Calculated properties

formula; functional; energy from the start [eV]
defect formed by adding 3 C and 2 N to silicon (geometry 622329); PBEsol; -1.84